Calculated properties

F3 Fr1 Sr1 [Pm-3m, no. 221], neutral Kr in an interstitial position, 35-site supercell
functional: HSE12s
calculated widest gap near the Fermi level: 8.185 eV
calculated gap between filled and empty levels: 8.185 eV

CsH [P63/mmc], (10-10) surface, 7.4 Å film
functional: SCAN+rVV10
ionization potential: 2.4 eV

La1 Sb1 [P4/mmm, no. 123], (110) surface plane, thickness t = 11.7 Å
functional: optB86b-vdW
surface energy: 0.9 J/m2

Cr1 P2 [C2/m, no. 12], (100) surface plane, thickness t = 7.1 Å
functional: DFT (LDA)
calculated band gap: 0.0 eV

Ag1 Mg5 Sn4 [P4/mmm, no. 123]
functional: DFT-HSE06
calculated band gap: 0.0 eV

Ca1 Ga1 Si1 Zn2 [I-4m2, no. 119], Au substituting for Ga, 1 of 5 replaced
functional: DFT-r2SCAN
density of states within about 0.4 eV of the Fermi level: 0.256 states/eV per atom

Co3 Ir3 Ti2 [R-3m, no. 166]
functional: DFT-HSE06
elastic constant C33: 556.1 GPa
elastic constant C44: 139.2 GPa
Poisson's ratio (Hill average): 0.255
longitudinal speed of sound in a polycrystal: 6.021 km/s
transverse speed of sound in a polycrystal: 3.452 km/s
elastic Debye temperature: 488.1 K

Zr5CdPb3 [P63/mcm], neutral Cd vacancy, 36-atom cell
functional: DFT-PBEsol
density of states within about 0.4 eV of the Fermi level: 0.779 states/eV per atom

Ca1 Cd2 Cs2 S4 [C2/m, no. 12]
functional: r²SCAN+D3(BJ)
hole mass (harmonic mean over directions): 0.904 m_e

Be1 Te4 Zn3 [I-42m, no. 121], Sb substituting for Te, 1 of 16 replaced
functional: DFT-PBEsol
substitution energy: 1.5 eV

Au1 Ca2 Pt1 [Fm-3m, no. 225], Na substituting for Ca, 1 of 16 replaced
functional: DFT-PBEsol
substitution energy: 1.2 eV

Bi2 Ge2 Se5 [Cm, no. 8], (010) surface plane, thickness t = 8.6 Å
functional: r²SCAN+rVV10
ionization potential: 4.8 eV

Ag1 Cu1 La2 [P4/mmm, no. 123], (110) surface plane, thickness t = 10.5 Å
functional: HISS
calculated band gap: 0.0 eV

orthorhombic CuGeO3 [Pmma, no. 51], Li substituting for Ge, 1 of 6 replaced
functional: DFT-r2SCAN
remark: not the ground state; doubtful: it includes the strain energy of another functional's geometry
substitution energy: 3.2 eV

Pb3 Se1 Te2 [Pmmn, no. 59], (100) surface plane, thickness t = 4.5 Å
functional: HSE03
electron affinity: 3.4 eV

NbPd3Zn2 [P4/mmm], Ta substituting for Nb, 1 in 4
functional: r²SCAN+SOC
remark: doubtful: it includes the strain energy of another functional's geometry
substitution energy: 0.1 eV

Al2 Ge1 O4 [Ama2, no. 40], neutral Al-on-Ge antisite defect, 42-atom cell, μ_i = μ_i(pure element)
functional: DFT-PBEsol
formation energy: -1.1 eV

palmierite-type Ba3V2O8, P substituting for O (5-fold site), P doping level: 3.12%
functional: DFT-r2SCAN
net spin moment of the cell: 1 μB
largest spin moment on one atom: 0.417 μB

Ca4 Eu2 Pb3 Sn5 [C2, no. 5]
functional: DFT-PBEsol
density of states within about 0.4 eV of the Fermi level: 1.171 states/eV per atom
spin polarisation near the Fermi level: 60.69 %
largest spin moment on one atom: 6.869 μB
energy of mixing from EuCa2Sn4 and EuCa2Pb4 in the Immm structure: 6.837 meV/atom

Ti2TaB6 [P6/mmm], P substituting for B, 1 in 18
functional: DFT-HSE06
density of states within about 0.4 eV of the Fermi level: 0.222 states/eV per atom

ordered In0.5Ga0.5Sb [Pm, no. 6], neutral Sb monovacancy (site 1 of 6), 24-site supercell
functional: DFT-r2SCAN
remark: doubtful: the k-mesh, or the interpolation on it, may be too coarse
mean outward shift of the defect site's first shell of neighbours: -0.247 Å
largest shift of a host atom: 1.114 Å

Be1 Cd1 S4 Zn2 [Cm, no. 8]
functional: DFT-r2SCAN
formation energy: -0.9 eV/atom

YbNiAl [P-62m], (10-10) surface, 5.7 Å film
functional: SevenNet-0 (machine-learned potential)
surface energy: 0.9 J/m2

La2 N4 W1 [Fddd, no. 70], (010) surface plane, thickness t = 8.0 Å
functional: HISS
calculated smallest direct gap: 2.191 eV